| Formula | Symmetry | Method | Remark | Energy of mixing ΔE_mix (reference states: Hg3SSe2 and Hg3TeSe2, both in space group Cmc21) [meV per atom] |
|---|---|---|---|---|
| Hg6SSe4Te | Cm | WC | doubtful: it includes the strain energy of another functional's geometry | 4.508 |